Task: estimate the DFT-r2SCAN result for the (110) surface of Cl3FrTl (space group Fm-3m) (15.6 Å thick film).
Answer: E_vac − E_VBM 6.30 eV

Task: estimate the DFT-PBEsol result for Fe replacing Pd (Fe_Pd) in CoNi2Pd (space group P-6m2) (1 of 9 replaced).
Answer: mean density of states in a window of roughly ±0.4 eV centred on EF 1.169 states/eV per atom, near-EF spin polarization -65.13 % and maximum local spin moment 2.958 Bohr magnetons

Q: What does DFT-PBEsol give for a neutral O vacancy (site 3 of 3) in LiLa2MoO6 (space group P21/c) (40-atom cell)?
A: The total magnetic moment per cell is 6 Bohr magnetons.

Task: estimate the DFT-r2SCAN result for the (010) surface of VS (space group Pnma) (7.9 Å film).
Answer: theoretical band gap 0.00 eV

Q: What does PET-OMAD-S (machine-learned potential) give for Pt6SiY2 (space group R-3m) (remark: without LO-TO splitting)?
A: The highest-frequency Γ mode without LO–TO splitting is 472 cm⁻¹.

Task: estimate the EAM (force field) result for the (100) surface of Pt2Au (space group I4/mmm) (5.6 Å film).
Answer: surface energy σ 1.11 J/m^2

Q: What does LAK give for neutral antisite Al on the Ga sublattice (Al_Ga) (site 2 of 2) in AlGa6Sb7 (space group R3) (28-atom cell, μi = μi(pure element)) (remark: doubtful: it includes the strain energy of another functional's geometry)?
A: The defect formation energy is 0.10 eV.

Q: What does LAK give for a neutral vacant Ga site (Vac_Ga) (site 1 of 6) in As2Ga6P3Sb (space group Pmm2) (calculated in a cell of 24 atoms) (remark: doubtful: the moment doesn't fit the electron count, so bands are partly filled on this k-mesh)?
A: The total magnetic moment per cell is 1.469 Bohr magnetons and the maximum local spin moment is 0.151 Bohr magnetons.

Task: estimate the PET-OMat-S+D3(BJ) (machine-learned potential) result for In3Ga5Al2As2Sb8 (space group Pm).
Answer: enthalpy of formation -0.07 eV/atom

Task: estimate the DFT-r2SCAN result for a neutral vacant Ba site (Vac_Ba) in BaGa2Pt2 (space group P4/nmm) (calculated in a cell of 30 atoms).
Answer: mean density of states in a window of roughly ±0.4 eV centred on EF 0.490 states/eV per atom

Q: What does optB86b-vdW give for the (010) surface of S6Sn5 (space group C2/m) (11.2 Å thick film)?
A: The E_vac − E_VBM is 5.04 eV.

Q: What does SCAN+rVV10 give for Cu3Ga4GeSr2 (space group P-4m2)?
A: The enthalpy of formation is -0.39 eV/atom.

Q: What does rVV10 give for Nb2W2S3Se5 (space group Pm)?
A: The mean density of states in a window of roughly ±0.4 eV centred on EF is 0.457 states/eV per atom.

Q: What does DFT-HSE06 give for the (010) surface of Pb4SSeTe2 (space group C2/m) (6.6 Å film)?
A: The theoretical band gap is 0.40 eV.

Q: What does vdW-DF give for the (001) surface of Pd8Al (space group I4/mmm) (7.7 Å film)?
A: The mean density of states in a window of roughly ±0.2 eV centred on EF is 1.168 states/eV per atom.

Task: estimate the MACE-MPA-0 (machine-learned potential) result for a neutral vacant Y site (Vac_Y) in Au6TiY (space group Pmm2) (32-atom cell, μi = μi(pure element)).
Answer: defect formation energy 3.57 eV